{"formula": "Mg6PdO8", "sg": "Fm-3m", "xc": "DFT-r2SCAN", "mean on-site force constant Φ_ii of Mg [N/m]": 176, "mean on-site force constant Φ_ii of Pd [N/m]": 711, "mean on-site force constant Φ_ii of O [N/m]": 212}
{"formula": "Sc2Se3", "sg": "No. 148", "xc": "DFT-r2SCAN", "mean on-site force constant Φ_ii of Sc [N/m]": 116, "mean on-site force constant Φ_ii of Se [N/m]": 103}
{"formula": "Fe3Zr2Ge", "sg": "No. 194", "xc": "DFT-r2SCAN", "mean on-site force constant Φ_ii of Zr [N/m]": 151, "mean on-site force constant Φ_ii of Fe [N/m]": 158, "mean on-site force constant Φ_ii of Ge [N/m]": 156}
{"formula": "Ca2SnO4", "sg": "Pbam", "xc": "DFT-r2SCAN", "mean on-site force constant Φ_ii of Ca [N/m]": 154, "mean on-site force constant Φ_ii of Sn [N/m]": 397, "mean on-site force constant Φ_ii of O [N/m]": 174}
{"formula": "Os2SrP2", "sg": "No. 139", "xc": "DFT-r2SCAN", "mean on-site force constant Φ_ii of Sr [N/m]": 55, "mean on-site force constant Φ_ii of Os [N/m]": 290, "mean on-site force constant Φ_ii of P [N/m]": 225}
{"formula": "CdMg4S5", "sg": "No. 119", "xc": "DFT-r2SCAN", "mean on-site force constant Φ_ii of Mg [N/m]": 112, "mean on-site force constant Φ_ii of Cd [N/m]": 100, "mean on-site force constant Φ_ii of S [N/m]": 126}
{"formula": "monticellite (MgCaSiO4)", "sg": "No. 62", "xc": "DFT-r2SCAN", "mean on-site force constant Φ_ii of Ca [N/m]": 152, "mean on-site force constant Φ_ii of Mg [N/m]": 163, "mean on-site force constant Φ_ii of Si [N/m]": 746, "mean on-site force constant Φ_ii of O [N/m]": 280}
{"formula": "V3Zr3C", "sg": "No. 227", "xc": "DFT-r2SCAN", "mean on-site force constant Φ_ii of Zr [N/m]": 154, "mean on-site force constant Φ_ii of V [N/m]": 95, "mean on-site force constant Φ_ii of C [N/m]": 173}
{"formula": "TiRhMnS4", "sg": "No. 8", "xc": "DFT-r2SCAN", "mean on-site force constant Φ_ii of Mn [N/m]": 72, "mean on-site force constant Φ_ii of Rh [N/m]": 170, "mean on-site force constant Φ_ii of Ti [N/m]": 162, "mean on-site force constant Φ_ii of S [N/m]": 132}
{"formula": "Mg4Bi2O9", "sg": "No. 165", "xc": "DFT-r2SCAN", "mean on-site force constant Φ_ii of Bi [N/m]": 476, "mean on-site force constant Φ_ii of Mg [N/m]": 157, "mean on-site force constant Φ_ii of O [N/m]": 193}
{"formula": "Sm2Zn(SO4)2(TeO3)2", "sg": "P-1", "xc": "DFT-r2SCAN", "mean on-site force constant Φ_ii of Sm [N/m]": 212, "mean on-site force constant Φ_ii of Zn [N/m]": 148, "mean on-site force constant Φ_ii of Te [N/m]": 490, "mean on-site force constant Φ_ii of S [N/m]": 1230, "mean on-site force constant Φ_ii of O [N/m]": 299}
{"formula": "RhPdBaO6", "sg": "No. 149", "xc": "DFT-r2SCAN", "mean on-site force constant Φ_ii of Ba [N/m]": 72, "mean on-site force constant Φ_ii of Pd [N/m]": 548, "mean on-site force constant Φ_ii of Rh [N/m]": 579, "mean on-site force constant Φ_ii of O [N/m]": 198}
{"formula": "Sr2BaF6", "sg": "No. 139", "xc": "DFT-r2SCAN", "mean on-site force constant Φ_ii of Ba [N/m]": 134, "mean on-site force constant Φ_ii of Sr [N/m]": 121, "mean on-site force constant Φ_ii of F [N/m]": 68}
{"formula": "Fe6ScGe4", "sg": "No. 166", "xc": "DFT-r2SCAN", "mean on-site force constant Φ_ii of Sc [N/m]": 131, "mean on-site force constant Φ_ii of Fe [N/m]": 141, "mean on-site force constant Φ_ii of Ge [N/m]": 150}
{"formula": "CrO2F2", "sg": "P21/c", "xc": "r2SCAN+rVV10", "mean on-site force constant Φ_ii of Cr [N/m]": 898, "mean on-site force constant Φ_ii of O [N/m]": 335, "mean on-site force constant Φ_ii of F [N/m]": 167}
{"formula": "Ru2HoBa3O9", "sg": "No. 194", "xc": "DFT-r2SCAN", "mean on-site force constant Φ_ii of Ba [N/m]": 78, "mean on-site force constant Φ_ii of Ho [N/m]": 266, "mean on-site force constant Φ_ii of Ru [N/m]": 561, "mean on-site force constant Φ_ii of O [N/m]": 171}
{"formula": "TiMg3BaN4", "sg": "No. 8", "xc": "DFT-r2SCAN", "mean on-site force constant Φ_ii of Ba [N/m]": 101, "mean on-site force constant Φ_ii of Mg [N/m]": 170, "mean on-site force constant Φ_ii of Ti [N/m]": 408, "mean on-site force constant Φ_ii of N [N/m]": 202}
{"formula": "TaGaPtO6", "sg": "No. 102", "xc": "DFT-r2SCAN", "mean on-site force constant Φ_ii of Pt [N/m]": 676, "mean on-site force constant Φ_ii of Ga [N/m]": 249, "mean on-site force constant Φ_ii of Ta [N/m]": 426, "mean on-site force constant Φ_ii of O [N/m]": 259}
{"formula": "FeB-type MnB", "xc": "DFT-r2SCAN", "mean on-site force constant Φ_ii of Mn [N/m]": 273, "mean on-site force constant Φ_ii of B [N/m]": 234}
{"formula": "CdCu2GeSe2S2", "sg": "No. 42", "xc": "DFT-r2SCAN", "mean on-site force constant Φ_ii of Cu [N/m]": 60, "mean on-site force constant Φ_ii of Cd [N/m]": 86, "mean on-site force constant Φ_ii of Ge [N/m]": 206, "mean on-site force constant Φ_ii of Se [N/m]": 138, "mean on-site force constant Φ_ii of S [N/m]": 141}
{"formula": "NiAsSe", "sg": "No. 198", "xc": "DFT-r2SCAN", "mean on-site force constant Φ_ii of Ni [N/m]": 141, "mean on-site force constant Φ_ii of As [N/m]": 147, "mean on-site force constant Φ_ii of Se [N/m]": 141}
{"formula": "GaPtCuO4", "sg": "No. 74", "xc": "DFT-r2SCAN", "mean on-site force constant Φ_ii of Cu [N/m]": 55, "mean on-site force constant Φ_ii of Pt [N/m]": 649, "mean on-site force constant Φ_ii of Ga [N/m]": 262, "mean on-site force constant Φ_ii of O [N/m]": 223}
{"formula": "Al2SnB2O6F2", "sg": "No. 141", "xc": "DFT-r2SCAN", "mean on-site force constant Φ_ii of Al [N/m]": 355, "mean on-site force constant Φ_ii of Sn [N/m]": 163, "mean on-site force constant Φ_ii of B [N/m]": 668, "mean on-site force constant Φ_ii of O [N/m]": 390, "mean on-site force constant Φ_ii of F [N/m]": 169}
{"formula": "AgLaOS", "sg": "No. 129", "xc": "DFT-r2SCAN", "mean on-site force constant Φ_ii of Ag [N/m]": 47, "mean on-site force constant Φ_ii of La [N/m]": 177, "mean on-site force constant Φ_ii of O [N/m]": 139, "mean on-site force constant Φ_ii of S [N/m]": 75}